formula, symmetry, system, functional, remark, result, measured
orthorhombic BaHN, No. 62, -, DFT (r2SCAN), -, formation energy -0.73 eV per atom, BaHN (Fm-3m): formation enthalpy = -225 kJ/mol (298 K)
tetragonal manganese gallium oxide, No. 82, -, DFT (LDA), -, polycrystalline shear modulus in the Voigt-Reuss-Hill approximation 25.96 GPa; isotropic Young's modulus in the Voigt–Reuss–Hill (VRH) scheme 71.23 GPa; second-order elastic constant C11 109.7 GPa; second-order elastic constant C12 89.28 GPa; second-order elastic constant C13 82.06 GPa; second-order elastic constant C33 107.9 GPa, -
K2CaZnF6, Fm-3m, -, PET-MAD-S 1.6 (machine-learned potential), -, longitudinal sound speed in the polycrystalline material 5.643 km s⁻¹; transverse elastic wave velocity in the polycrystal 2.987 km s⁻¹; elastic Debye temperature θD 402.9 K, -
hexagonal Mo₄ZnGeC₂, No. 187, -, PET-OMAD-S (machine-learned potential), -, second-order elastic constant C44 112.5 GPa; Poisson's ratio from the Hill-averaged bulk and shear moduli 0.302; longitudinal sound speed in the polycrystalline material 5.869 km s⁻¹; transverse elastic wave velocity in the polycrystal 3.124 km s⁻¹; elastic Debye temperature θD 441.7 K, -
cubic TiRh₇, No. 225, biaxially strained by +2% in the (001) plane, DFT-PBEsol, -, D(E) averaged from about 0.2 eV below to about 0.2 eV above EF 0.905 states/eV per atom; strain energy 14.34 meV per atom; average in-plane stress (σxx + σyy)/2 (tensile > 0) 8.129 GPa, -
tetragonal In₂SnS, No. 122, -, PET-OMat-S (machine-learned potential), -, polycrystalline shear modulus in the Voigt-Reuss-Hill approximation 14.59 GPa; isotropic Young's modulus in the Voigt–Reuss–Hill (VRH) scheme 38.46 GPa; second-order elastic constant C11 46.10 GPa; second-order elastic constant C12 30.63 GPa; second-order elastic constant C13 28.48 GPa; second-order elastic constant C33 49.37 GPa, -
rhombohedral Ti₂CoAl₃, No. 166, at 4 GPa, DFT (r2SCAN), -, lowest ω_opt(Γ) (< 0 if imaginary) 122.2 cm^-1, -
rhombohedral Ba₂Cd₃Ag, No. 166, -, TPSS, doubtful: it includes the strain energy of another functional's geometry, formation energy -0.24 eV per atom, -